Simulation summary

Sn-doped GaAs (10^17 cm⁻³) grown at 800 °C with an anion share of 0.3; VASP (PBEsol with hybrid band edges); log10 of the holes per cm³ 15.70; acceptor level 0.107 eV; log10 of the compensating charge per cm³ 16.68; log10 of the solubility per cm³ 19.02; supersaturation -0.430 eV
Zr6N7 [C2/m]; r²SCAN; volume 14.3 Å³ per atom
MgO4Te [Cmmm]; r²SCAN+rVV10; magnetic moment 0.00 μB per atom
silicon containing 10^18.7 Ga atoms/cm³ and 10^20 Sn atoms/cm³ as grown in a 10^0 bar hydrogen ambient at 1200 °C; VASP (PBEsol with hybrid band edges); log10 of the holes per cm³ 18.57
γ′-AlPt3 (211); PBE; surface energy 1.82 J/m²
NbSbSi3Ti [Pmmn]; r²SCAN; volume 16.2 Å³ per atom
PoOBr2 [P21/m]; DD-r²SCANH with spin-orbit coupling; calculated band gap 3.16 eV
MoO10P2Ti [P4/n]; r²SCAN; density 3.68 g/cm³; energy above competing phases 24 meV/atom; cohesive energy 5.74 eV/atom
Cl4GaTl [I-42m]; r²SCAN+rVV10; volume 30.6 Å³ per atom
CsRu2S2 [I4/mmm]; PBE; formation energy -0.59 eV per atom
Cu3Pt overlayer on Re(0001) (−0.2% strain, 190 °C); RPBE harmonic vibrations; M-CO stretch of atop CO 450 cm⁻¹; C-O stretch of atop CO 2040 cm⁻¹
Mg2SiS4 [Fd-3m]; HSE06; calculated band gap 2.25 eV